Calculated properties

mBEEF gives Mn4VFeAl2 in P4/mmm (remark: doubtful: it includes the strain energy of another functional's geometry) a mixing enthalpy with respect to Fm-3m Mn2FeAl and Fm-3m Mn2VAl of 34.30 meV per atom.